When a Ga atom (bonded to 4 O at 1.80 to 1.93 Å) in InGaZnO<sub>4</sub> (amorphous, low density, 5.53 g/cm³) (sample 4, generated by quenching, no defect introduced) is calculated with r²SCAN with semicore states (remark: such values missed their lab check; a learned potential made the glass), the C_Q (e²qQ/h) of ⁷¹Ga is 19.4 MHz.